Crystal & Space group & Method & Result \\
\hline
orthorhombic C₅H₃BrO₂ & Pna2₁, No. 33 & r2SCAN + spin-orbit coupling & r2SCAN+SOC band gap 2.83 eV \\
orthorhombic Mn₅Sb & Cmmm, No. 65 & DFT (r2SCAN) & lightness (L*) 74; CIELAB a* (+ red, − green) 1; CIE b* 2; CIE 1976 a,b chroma 2 \\